Computed values

Q: What does r²SCAN+D3(BJ) give for a 2D sheet of PdPt3Se8 (space group R-3m) (N = 2 layers)?
A: The ionization potential is 5.5 eV.

Q: What does HSE06 give for ordered HgSe0.5Te0.5(100) surface (space group P-4m2) (6.7 Å thick layer)?
A: The ionization potential is 5.4 eV.

Q: What does TM give for Tl2CO3(001) surface (space group C2/m) (19.2 Å thick layer)?
A: The ionization potential is 5.5 eV.

Task: estimate the rVV10 result for a 2D sheet of ordered W0.5Mo0.5S0.5Se1.5 (space group Pmc21) (1L nanosheet) (remark: doubtful).
Answer: ionization potential 5.6 eV

Task: estimate the r²SCAN+D3(BJ) result for a 2D sheet of WSTe (space group R3m) (1L nanosheet) (remark: doubtful).
Answer: ionization potential 5.9 eV

Task: estimate the HLE16 result for Al3As2Sb(10-10) surface (space group P63mc) (10.7 Å thick layer).
Answer: ionization potential 6.0 eV

Task: estimate the HISS result for SrRbCl3(001) surface (space group Pnma) (7.6 Å thick layer).
Answer: ionization potential 8.1 eV

Task: estimate the r2SCAN result for RuRbF6(11-20) surface (space group R-3m) (3.9 Å thick layer).
Answer: ionization potential 8.3 eV

Q: What does WC give for ZnMg2O3(010) surface (space group Cmmm) (12.7 Å thick layer)?
A: The ionization potential is 4.5 eV.

Task: estimate the LDA result for the (100) surface of Ga2Al3Sb5 (space group I-4m2) (6.5 Å film).
Answer: ionization potential 5.0 eV

Q: What does PBEsol give for PdCsBr3(010) surface (space group C2/m) (5.4 Å thick layer)?
A: The ionization potential is 6.2 eV.

Task: estimate the LDA result for a sheet of PdSe6I2 (space group P-1) (4 layers).
Answer: ionization potential 5.7 eV